{"formula": "willemite (Zn₂SiO₄)", "case": "Si-site Ti (Ti_Si)", "xc": "the study of a defect (r2SCAN, along one configuration coordinate)", "full width at half maximum of the defect emission at 300 K [eV]": 0.65, "Huang–Rhys parameter S of the defect center": 15.3}